Crystal & Space group & Case & Theory & Remark & Electron effective mass m* [m_0] \\
\hline
Ca$_5$Se$_4$Te & I4/m & - & HSE06 hybrid DFT & doubtful & 0.37 \\
W$_2$Mo$_3$S$_6$Se$_4$ & Cm & - & optB88-vdW & doubtful & 0.69 \\
ZrSnPtS$_6$ (zirconium tin platinum sulfide) & Cm & two-dimensional crystal, 1-layer-thick film & optB88-vdW & - & 0.95 \\
Hf$_3$PtS$_8$ (hafnium platinum sulfide) & P2/m & - & r2SCAN+D3(BJ) & - & 0.71 \\
MgBe$_2$Te$_3$ (magnesium beryllium telluride) & Cc & - & PBEsol+D3(BJ) & - & 0.36 \\
Cd$_3$Zn$_2$Te$_3$Se$_2$ & Cm & - & WC & - & 0.06 \\
Cd3ZnS3Se & Cm & - & HLE16 & - & 0.24 \\
Zr$_4$S$_7$Se & Cm & two-dimensional crystal, N = 2 layers & r2SCAN+D3(BJ) & - & 0.52 \\
Sb2SSeI2 & Pm & - & HISS+SOC & - & 0.26 \\
CrClBr$_2$ & C2/m & - & r2SCAN+rVV10 & doubtful & 1.79 \\
HfSnPtSe6 & R3 & sheet, 3 layers & SOGGA & - & 1.17 \\
trigonal LuLi$_2$KSb$_2$ & P-3m1 & - & r2SCAN meta-GGA & doubtful & 0.57 \\
Mg$_3$SeTe$_2$ & Cc & - & HSE06 hybrid DFT & - & 0.19 \\
K$_4$InBr$_4$Cl & I4/m & - & DFT (PBEsol) & - & 0.68 \\
HgHI & P1 & two-dimensional crystal, 1-layer-thick film & DFT-LDA & - & 0.49 \\
Mg$_5$S$_3$TeSe & Imm2 & - & MS2 & doubtful & 0.33 \\